Computed values

tetragonal BaAgSF [P4/nmm], (100)-oriented surface, 4.2 Å film | BEEF-vdW | IP 4.62 eV
Ag4Cu [P4/mmm] | HISS | density of states within about 0.4 eV of the Fermi energy 0.231 states/eV per atom